Calculated properties

Formula; Symmetry; System; Functional; Result
CuMo; Amm2, no. 38; lattice parameters set to MoAg values; r²SCAN-L; DOS near E_F (about ±0.2 eV) 0.737 states/eV per atom
Ir₂MoTa; I4̄m2, no. 119; -; MS-B86bl; "DOS near E_F (about ±0.2 eV) 0.834 states/eV per atom; average Fermi velocity 4.190 10⁵ m/s"